Na2ZnPt2O6 (space group C2/m)
functional: DFT-r2SCAN
remark: without LO-TO splitting
highest phonon wavenumber at q = 0 (without LO–TO splitting): 592 cm^-1

Ti5Ge4 (space group Pnma)
functional: DFT-PBEsol
plasma frequency: 1.6 eV
Fermi-surface rms of the electron group velocity: 0.17 ×10⁶ m/s
Allen–Dynes logarithmically averaged phonon energy: 22 meV
root-mean-square phonon energy ħω_2 weighted by electron–phonon coupling: 26 meV
electron-phonon coupling constant λ times mean square phonon energy: 170 meV²
median phonon energy weighted by α²F(ω)/ω: 23 meV

Ca2ZrTiSi2O10 (space group P-1)
functional: DFT-r2SCAN
average vibrational frequency of the calcium atoms: 201 cm^-1
average vibrational frequency of the zirconium atoms: 226 cm^-1
average vibrational frequency of the titanium atoms: 310 cm^-1
average vibrational frequency of the silicon atoms: 580 cm^-1
average vibrational frequency of the oxygen atoms: 472 cm^-1

pyrochlore Y2Mn2O7, evaluated at temperature T = 600 K
functional: r2SCAN+U
median heat-carrier MFP: 16 nm
median group velocity vg of the heat carriers: 4.1 km/s
median relaxation time τ of the heat carriers: 2.9 ps

Y2Bi2O7 (space group Cm)
functional: DFT-r2SCAN
electronic contribution to the dielectric constant: 5.08
refractive index: 2.25
birefringence Δn: 0.133
sub-bandgap reflectance: 0.149
electronic polarizability: 21.9 Å³ per formula unit
highest polar longitudinal optical phonon frequency: 645 cm^-1

PtTiO4 (space group I41md), evaluated at temperature T = 300 K
functional: DFT-r2SCAN
κL along a: 14 W/m-K
b-axis lattice thermal conductivity: 14 W/m-K
κ_lat (c axis): 16 W/m-K

NiP2O6 (space group C2/c)
functional: r2SCAN+U
magnetization M: 0.00 Bohr magnetons per atom

NiGeF6 (space group R-3)
functional: r2SCAN+U and HSE06
highest polar longitudinal optical phonon frequency: 699 cm^-1